DD-PBE0 on HSE06 geometries predicts that N on O's site next to Zn on Ga's site in beta-Ga2O3 [C2/m] (charge +2, spin 1, on the Ga site with 4 O at a mean 1.84 Å and the O site with 3 Ga at a mean 1.91 Å, about C1 symmetry, nucleus: Ga with 5 O at 1.89 to 2.04 Å, 2.44 Å from the atom with the most spin) (remark: the ground state is unsure; the isotropic part lacks core polarization) has a Fermi contact term for ⁶⁹Ga of -14.3 MHz and a ⁶⁹Ga anisotropic hyperfine parameter b (A∥ = a + 2b) of 3.77 MHz. DD-PBE0 on HSE06 geometries predicts that a Be_Ga-Ca_Ga pair in wurtzite GaN (charge -1, spin 1/2, about C1 symmetry, nucleus: Ga with 4 N at 1.94 to 1.96 Å, 4.46 Å from the atom with the most spin) (remark: the isotropic part lacks core polarization) has a Fermi contact term for ⁶⁹Ga of 21.1 MHz and a ⁶⁹Ga anisotropic hyperfine parameter b (A∥ = a + 2b) of 7.54 MHz. PBEsol on HSE06 geometries gives Mn_Ga in InGaZnO4 [#10] (Ga and Zn ordered in rows, charge -1, spin 5/2, about Cs symmetry, nucleus: Ga with 5 O at 1.84 to 2.22 Å, 3.33 Å from the atom with the most spin, mean of 2 alike) (remark: the isotropic part lacks core polarization) a Fermi contact term for ⁶⁹Ga of 16.3 MHz and a ⁶⁹Ga anisotropic hyperfine parameter b (A∥ = a + 2b) of 0.51 MHz. r2SCAN on HSE06 geometries gives a Ga_Al-N_O pair in theta-Al2O3 (charge 0, spin 1/2, on the Al site with 4 O at a mean 1.77 Å and the O site with 3 Al at a mean 1.79 Å, about C1 symmetry, nucleus: Ga with 3 O at 1.82 to 1.86 Å and 1 N at 1.85 Å, part of the defect, 1.85 Å from the atom with the most spin) (remark: the isotropic part lacks core polarization; in a test radical the isotropic part was over 25% off the all-electron value) a Fermi contact term for ⁶⁹Ga of -138 MHz and a ⁶⁹Ga anisotropic hyperfine parameter b (A∥ = a + 2b) of 3.76 MHz. r2SCAN on HSE06 geometries gives W_i in zinc-blende GaAs [#216] (charge +3, spin 3/2, about Td symmetry, nucleus: Ga with 4 As at 2.37 to 2.53 Å and 1 W at 2.69 Å, 2.69 Å from the atom with the most spin, mean of 4 alike) (remark: the isotropic part lacks core polarization; in a test radical the isotropic part was over 25% off the all-electron value) a Fermi contact term for ⁶⁹Ga of -40.0 MHz and a ⁶⁹Ga anisotropic hyperfine parameter b (A∥ = a + 2b) of -0.42 MHz.